[BEEF-vdW] CsCaHF2 (No. 123), point defect Na_Ca, substituted fraction x = 1/6 (remark: doubtful: it includes the strain energy of another functional's geometry): substitution energy E_sub = 4.1 eV
[HSE] Nb3B4 (No. 12), point defect Cd_Nb (7-fold site), substituted fraction x = 1/15: substitution energy E_sub = 4.2 eV
[r2SCAN+rVV10] FeCo6P4 (P-6m2), Ni substituting for Co (4-fold site), 1 in 18 (remark: not the ground state; doubtful: it includes the strain energy of another functional's geometry): substitution energy E_sub = 0.0 eV
[r2SCAN+D3(BJ)] Cd2Zn4S5Se (No. 6), point defect Ga_Cd (next to 3 S and 1 Se), substituted fraction x = 1/4: substitution energy E_sub = 1.3 eV
[r²SCAN] cubic Laves phase YbCo2, point defect Mn_Co, substituted fraction x = 1/16 (remark: doubtful: it includes the strain energy of another functional's geometry): substitution energy E_sub = 0.0 eV
[r²SCAN] Pd2Si (P31m), Li substituting for Pd (4-fold site), 1 in 18: substitution energy E_sub = 0.4 eV
[GGA-PBEsol] Ru2B3 (No. 194), point defect Hf_Ru, substituted fraction x = 1/16: substitution energy E_sub = 1.0 eV
[AM05] Ca2Cu4Si3P (No. 99), point defect As_P, substituted fraction x = 1/4 (remark: doubtful: it includes the strain energy of another functional's geometry): substitution energy E_sub = 0.4 eV